RhSi (space group Pnma), dissolved Zr, rich limits set by the pure elements or spontaneous vacancies, ignoring other compounds; PBEsol on r2SCAN geometries (remark: the same calculation in r2SCAN missed its lab check; may not be converged with the cell's size; this route is in doubt); equilibrium E_a for Rh-vacancy-assisted diffusion from the ground-state site, Rh-rich 6.90 eV; equilibrium E_a for Rh-vacancy-assisted diffusion from the ground-state site, Si-rich 3.39 eV